Crystal  Space group  Functional  Calculated electronic band gap [eV]
monoclinic Na3LiNp2S6  C2/m  HSE06 hybrid DFT  2.54
orthorhombic Sr3Ga2GeSi  Imm2  HSE06 hybrid DFT  0.00